gas-phase dissociative electron attachment e⁻ + TiCpCl2 → TiCpCl⁻ + Cl / r2SCAN-D4//ωB97X-D3(BJ) (remark: not checked against measurements; a ground state's spin is unsure) / thermochemical threshold at 0 K 3.86 eV
amorphous In-Ga-Zn oxide (In:Ga:Zn = 3:1:1), O atom (bonded to 2 In and 1 Ga at 1.81 to 2.17 Å), defect-free, quenched sample 4 / LAK on r2SCAN geometries (remark: such values missed their lab check; a learned potential made the glass; the sign means little, as η is near 1) / nuclear quadrupole coupling constant C_Q of ¹⁷O 3.61 MHz
gaseous ZnCl(NMe2), name: chloro(dimethylamido)zinc / ωB97M-V//ωB97X-D3(BJ) (remark: not checked against measurements) / VIE 8.09 eV / adiabatic ionisation energy 7.90 eV / EA_ad 0.58 eV / anion VDE 1.80 eV
reaction MoCp2* → Mo(cyclo[CCHCHCHCH])(Cp)* + H* on Mo(321) / harmonic transition-state theory on r2SCAN+rVV10//rev-vdW-DF2 (remark: the same calculation in rev-vdW-DF2 missed its lab check on barriers) / decadic logarithm of the forward rate coefficient in s⁻¹ at 200 °C 9.0 / decadic logarithm of the forward rate coefficient in s⁻¹ at 300 °C 9.9 / decadic logarithm of the forward rate coefficient in s⁻¹ at 400 °C 10.5 / log10 k_b (s⁻¹ per site, unit coverages) at 300 °C 4.1
reaction C2H5* + O* → C2H4* + OH* on the Pt(111) surface / r2SCAN+rVV10//rev-vdW-DF2 (remark: the same calculation in rev-vdW-DF2 missed its lab check) / E_a relative to separately adsorbed reactants 1.24 eV
fluorinated α-Al2O3(0001), with 15.3 F per nm², ligand transfer F* + NbCl5 → Cl* + NbFCl4, which hands Cl to a top Al atom (originally bonded to 3 O and 3 F), 1.37 nm² cell / r2SCAN+rVV10 (remark: this method missed its lab check on barriers; a surface atom is also pulled from its site; the product has a lower form; the products lie above the transition state; the saddle covers only part of the step) / highest overall barrier between any state and a later state, with the desorption step counted 2.99 eV
amorphous HfO2 with 6.7 F/nm², ligand transfer F* + In(CH3)3 → CH3* + InF(CH3)2, which hands CH3 to a top Hf atom (originally bonded to 5 F and 1 O), A = 1.19 nm² per surface cell / r2SCAN+rVV10 (remark: one patch of a glass that a learned potential made; the surface is metastable, as it has a lower form) / atomic charge of the reacting Hf atom at the transition state from Bader analysis 2.75 e / atomic charge of the reacting F atom at the transition state from Bader analysis -0.80 e / atomic charge of the reacting In atom at the transition state from Bader analysis 1.38 e / atomic charge of the reacting C atom at the transition state from Bader analysis -0.44 e
amorphous InGaZnO4 (cooled at 270 K/ps), O atom (bonded to 2 In and 1 Ga; 1.74 Å from the defect) at interstitial H (charge -1; as a hydroxyl; nearest metals In at 2.5 Å, In at 2.5 Å, In at 2.8 Å, Zn at 2.8 Å and In at 3.0 Å) / DFT-r2SCAN (remark: not checked against measurements; a learned potential made the glass; metals trap two of the electrons, and in HSE06 such forms are almost never as stable as charge +1; without the cell's charged background, about 0.2 eV higher per unit of positive charge; with the core hole its sign may differ) / initial-state O 1s binding energy relative to the average for oxygen in the defect-free film -0.42 eV / initial-state O 1s core-level binding energy shift relative to the same atom in the defect-free structure -0.65 eV